Computed values

* rhombohedral aluminum fluoride, Co in an interstitial position (Co_i): DFT (r2SCAN) (remark: the guest may have taken a host atom's site) nearest-neighbour Co–F distance, charge state +3 1.82 Å
* silicon, Te–vacancy pair (Te_Si–V_Si), charge +1, spin 1/2, about Cs symmetry, nucleus: Si with 4 Si at 2.35 to 2.36 Å, 3.83 Å from the atom with the most spin, mean of 2 alike: r2SCAN on HSE06 geometries (remark: the isotropic part lacks core polarization) ²⁹Si Fermi contact term -29.3 MHz, b(²⁹Si) (A∥ = a + 2b) -5.02 MHz
* initially unpassivated nickel (111) surface with sulfur adsorbed to an areal density of 1.6 atoms/nm², cell area 0.62 nm²: r2SCAN+rVV10 (remark: its electronic state is in doubt; this method missed its lab check on level shifts) φ 5.15 eV, work function change relative to the unmodified surface 0.21 eV
* baddeleyite (zirconia), Si in an interstitial position (Si_i), in the most stable geometry along its diffusion pathway: DFT (r2SCAN) (remark: not checked against measurements) min eig(P_ij), elastic dipole tensor, q = +4, E_F − E_VBM = 0 (positive for expansion) -0.6 eV, intermediate principal value of the elastic dipole tensor (positive = expansive) for charge state +4, Fermi level at the VBM 10.3 eV, largest principal value of the elastic dipole tensor in charge state +4 with the Fermi level at the VBM (positive for lattice expansion) 21.6 eV
* amorphous MoO3 with 4.1 OH per nm² (a model of molybdenum's native oxide), reaction C2H5O* → C2H4 + OH* at a full inhibitor layer of ethanol (bound by EtOH + OH* → C2H5O* + H2O; 3.4 per nm²), 1.46 nm² cell: optB88-vdW//r2SCAN+rVV10 (remark: r2SCAN+rVV10 missed its lab check on layers' densities and losses; from a constrained structure, not a true saddle; one patch of a glass that a learned potential made) activation energy 1.41 eV
* Ga2O3 (C2/m), β-gallia-type structure, axes b < c < a, β = 104°, in tension along [001], other stresses relaxed: DFT (r2SCAN) bond distance r_Ga–O (bond with the largest elongation, ε_tensile = 0%) 1.947 Å, bond distance r_Ga–O (bond with the largest elongation, ε_tensile = 1%) 1.952 Å, bond distance r_Ga–O (bond with the largest elongation, ε_tensile = 2.5%) 1.962 Å, bond distance r_Ga–O (bond with the largest elongation, ε_tensile = 5%) 1.982 Å, bond distance r_Ga–O (bond with the largest elongation, ε_tensile = 6.2%) 1.993 Å, bond distance r_Ga–O (bond with the largest elongation, ε_tensile = 7.5%) 2.008 Å
* dipolar dissociation (DD) channel e⁻ + MoOCl4 → O⁻ + [MoCl4]⁺ + e⁻ (gas phase): PBE0-D3(BJ)//ωB97X-D3(BJ) (remark: not checked against measurements) minimum energy thermochemically required for the reaction at 0 K 11.89 eV
* self-trapped-hole peroxide state (q = +2) in a-In-Ga-Zn-O with In:Ga:Zn = 2:1:1, in a few-Å radius around an O site at the VB edge (original nearest neighbors Ga 1.84 Å, Zn 1.87 Å, Zn 1.89 Å), E_F at the CB edge, perfect film as reference: DFT (r2SCAN) (remark: a learned potential made the glass; not checked against measurements, and a related check on crystals missed; one site in one model; the holes would rather be in the valence band) E_form, charge state +2 2.24 eV
* gaseous Mn(CO)3, name: tricarbonylmanganese: ωB97M-V without VV10//ωB97X-D3(BJ) (remark: not checked against measurements) mean static electronic polarisability 13.9 Å^3
* tetragonal P42/nmc phase of HfO2 with Gd (6.25% of cation sites) and Ce (3.12% of cation sites), charge-balanced by vacancies on 1.56% of the O sublattice, zero external stress, random alloy modelled by one Hf29Gd2CeO63 SQS: r2SCAN+rVV10 (remark: the tetragonal cell is distorted, and is tetragonal only on average) CN_eff(Gd) 7.8, mean bond distance of Gd to its bonded neighbours 2.351 Å, CN_eff(Hf) 6.6, mean bond distance of Hf to its bonded neighbours 2.133 Å, CN_eff(Ce) 7.8, mean bond distance of Ce to its bonded neighbours 2.321 Å
* Co/Si-terminated CoSi(100): SiH2OC(CH3)(CHC(CH3)(O))* -> acac* + SiH2*, acac: acetylacetonate: rev-vdW-DF2 (remark: not checked against measurements) energy change of the surface reaction, each species adsorbed on its own 0.63 eV
* amorphous SiO2 with 1.4 free OH per nm², etch step (*O)2SiF2 + HF(g) + HF(g) → (*O)SiF3 + *OH + HF(g) (HF breaking the Si-O back bond, with a second HF as the proton's relay; once the site has reacted with 1 HF), at the Si that starts bonded to F at 1.58, F at 1.58, O at 1.59 and O at 1.60 Å, whose 1.60 Å bond breaks, 1.45 nm² cell: HSE06-D3(BJ)//r2SCAN+rVV10 with a CCSD(T) cluster correction (remark: not checked against measurements; a lower adsorbed state, with the proton already passed, may exist; one patch of a glass that a learned potential made; one site of one small amorphous model; the surface is metastable, as it has a lower form) combined adsorption energy E_ads of both molecules in the pre-reaction complex (negative if favourable) -0.79 eV
* wurtzite GaN (P63mc), Li on Ga's site, charge -2: DFT (r2SCAN) (remark: such values missed their lab check) N 1s binding-energy shift from the defect-free crystal in the initial-state approximation (average of 4 atoms 2.0 Å from the defect center) -1.85 eV
* rhombohedral indium gallium zinc oxide (R3m), substitutional Ca impurity at the In site (Ca_In), using elemental reference phases for the atomic chemical potentials: hybrid DFT (HSE06) (remark: a lower state may be missing; not checked against measurements) defect formation energy at mid-gap -1.37 eV, thermodynamically stable charge state at E_F = E_VBM + E_g/2 -1 e, ΔE_f(q = -1) with the Fermi energy at the VBM 0.15 eV
* gaseous BBr2I, name: dibromoiodoborane: ωB97M-V//ωB97X-D3(BJ) (remark: not checked against measurements) EA_vert 0.50 eV, adiabatic electron affinity 0.95 eV, anion vertical electron detachment energy (VEDE) 1.87 eV
* hydroxylated monoclinic HfO2(-111), with 2.3 terminal OH and 2.3 bridging OH per nm², reaction (O)2Hf(NMe2)2* + H2O → (O)2Hf(NMe2)(OH)* + HNMe2 (co-reactant's ligand exchange; following O-H* + Hf(NMe2)4 → O-Hf(NMe2)3* + HNMe2 and then O-H* + O-Hf(NMe2)3* → (O)2Hf(NMe2)2* + HNMe2; the grafted Hf is bonded to four O of the surface), 1.31 nm² cell: ωB97M-V//r2SCAN+rVV10 (remark: r2SCAN+rVV10 missed its lab check on barriers; the barrier may be largely the molecule's release from another site) E_a from the adsorbed state 0.94 eV, saddle-point energy relative to the separated reactants -0.60 eV, E_b,rev referenced to the adsorbed products 1.19 eV, energetic span of the reaction path, desorption included (largest rise from any state to a later one) 1.30 eV